| Crystal | System | Functional | Remark | Result |
|---|---|---|---|---|
| gas-phase dissociation AlH2Et⁻ → AlHEt + H⁻ | - | ωB97M-V//ωB97X-D3(BJ) | not checked against measurements | D(0 K) 3.00 eV |
| Ta(NMe2)5 adsorbed on bare InP(110) | adsorbed as the whole molecule, 0.68 per square nanometre | HSE06-D3//r2SCAN+rVV10 | the same calculation in r2SCAN+rVV10 missed its lab check | adsorption energy E_ads (negative = exothermic) -1.67 eV |
| fluorosilicate glass (SiOF) with 7 atomic percent fluorine (model composition Si₃₆F₈O₆₈) | reaction Si-F + HF → Si-F + HF of one molecule with one Si-F bond, one representative site, reacting bond 1.58 Å, attacked Si coordinated by F (1.58 Å) and 3 O (1.60, 1.60, 1.61 Å), leaving F by 1 Si | r2SCAN+rVV10 | not checked against measurements; the glass is a bond-switching model | energy of the unreacted molecule adjacent to the bond vs. the isolated molecule and guest-free glass -0.44 eV |
| polar Pca2₁ phase of ZrO₂ with 6.25 cat.% Sc and compensating vacancies on 1.56% of O sites | (111) thin film under +2% biaxial strain, one quasirandom Zr₃₀Sc₂O₆₃ supercell | DFT (r2SCAN) | not checked against measurements | one third of the trace of the static dielectric tensor at fixed strain 29.7; clamped out-of-plane dielectric constant of the film (static) 28.4; direction-averaged optical permittivity 4.96; κ along the long axis a (static, fixed strain) 22.5; static dielectric constant along b at fixed strain 31.2; ε33^S (static, polar axis c) 35.5 |